Computed values

cassiterite (tin dioxide), Mo dopant on a Sn site (MoSn), charge +1, spin 1/2, about D2h symmetry, nucleus: Mo with 6 O at 1.94 to 1.99 Å, part of the defect and with the most spin by HSE06 (remark: transition-metal guests' couplings missed their lab check; the orbital term is left out, and may be large) → smallest-magnitude principal component of the molybdenum-95 hyperfine interaction 23.2 MHz, principal value of A(⁹⁵Mo) second largest in magnitude 36.9 MHz, largest-magnitude principal value of the ⁹⁵Mo hyperfine tensor 133 MHz, core contribution to the Fermi contact term of ⁹⁵Mo 19.1 MHz
wurtzite ZnO (P63mc), Mo on Zn's site, charge +3, spin 1/2, about Cs symmetry, nucleus: Mo with 5 O at 1.79 to 2.16 Å, part of the defect and with the most spin by HSE06 (remark: transition-metal guests' couplings missed their lab check; the orbital term is left out, and may be large) → smallest-magnitude principal component of the molybdenum-95 hyperfine interaction 55.4 MHz, principal value of A(⁹⁵Mo) second largest in magnitude 57.5 MHz, largest-magnitude principal value of the ⁹⁵Mo hyperfine tensor 161 MHz, core contribution to the Fermi contact term of ⁹⁵Mo 18.6 MHz